rev-vdW-DF2//r2SCAN+rVV10 predicts that the reaction O-H* + SiMe3(NMe2) → O-SiMe3* + HNMe2 (first ligand exchange) on hydroxylated monoclinic HfO2(-111), with 2.3 terminal OH, 2.3 bridging OH and 2.3 H2O per nm² (simulation box cross-sectional area: 1.31 nm2) (remark: r2SCAN+rVV10 missed its lab check on barriers; a higher saddle may lie on the way; a lower path may exist; includes a rearrangement after desorption) has an overall barrier (largest rise from any state to a later one, desorption included) of 0.53 eV.
rev-vdW-DF2//r2SCAN+rVV10 predicts that the reaction O-WF5* + NH3 → O-WF4(NH2)* + HF (co-reactant's ligand exchange; following O-H* + WF6 → O-WF5* + HF; the grafted W is bonded to one O of the surface) on α-cristobalite SiO2(101) with 4.9 single silanols per nm² (1.63 nm² cell) (remark: r2SCAN+rVV10 missed its lab check on barriers; a higher saddle may lie on the way; a lower path may exist; other bonds change too) has an overall barrier (largest rise from any state to a later one, desorption included) of 1.12 eV.
HSE06-D3(BJ)//r2SCAN+rVV10 with a CCSD(T) cluster correction predicts that the etch step (*Si)3Si• + Br2(g) → (*Si)3SiBr + Br(g) (the dangling bond taking Br from Br2) on Si(111):F with one F per top Si (periodic surface cell, 1.15 nm² in area) (remark: this method missed its lab check on barriers; no saddle was found; semilocal DFT tends to lower or remove radicals' barriers; the barrier from the intact adsorbed state is unknown) has an overall barrier (largest rise from any state to a later one, desorption included) of 0.04 eV.
RPBE//r2SCAN+rVV10 predicts that the reaction Ge2H6(g) + Cl* → GeH3* + GeH3Cl(g) (exchange with a surface group; the two bonds swap partners) at a surface Ge atom next to Ge on Si(001)-(2×1)-Cl surface (slab model with a 2.36 nm² lateral cell) (remark: not checked against measurements; includes a rearrangement after desorption) has an overall barrier (largest rise from any state to a later one, desorption included) of 3.06 eV.
rev-vdW-DF2//r2SCAN+rVV10 predicts that the etch step *IrF4 + *F → IrF5(g) (the Ir is an adatom, and takes F from the terrace) on Ir(111) with 3.9 F per nm² on its terrace (1.02 nm² cell) (remark: not checked against measurements; the open-shell product is less sure) has an overall barrier (largest rise from any state to a later one, desorption included) of 3.50 eV.